Computed values

We ran r2SCAN+U on rhombohedral Rb₃Cr(OH)₆ in #167 and found that its mean Bader charge (Rb) is 0.87 e, its mean Bader charge (Cr) is 1.89 e, its mean Bader charge (O) is -1.26 e and its mean Bader charge (H) is 0.51 e.

We ran r2SCAN+rVV10 on Sc4SnTe3 in I4/mmm and found that its mean Bader charge (Sc) is 1.53 e, its mean Bader charge (Sn) is -1.79 e and its mean Bader charge (Te) is -1.44 e.

When rhombohedral InHfS₂ in #166 is calculated with r2SCAN meta-GGA, the mean Bader charge (In) is 0.30 e, the mean Bader charge (Hf) is 2.12 e and the mean Bader charge (S) is -1.21 e.

We ran r2SCAN+U on triclinic Ce₂Ge₃O₉ in #2 and found that its mean Bader charge (Ce) is 2.24 e, its mean Bader charge (Ge) is 2.49 e and its mean Bader charge (O) is -1.33 e.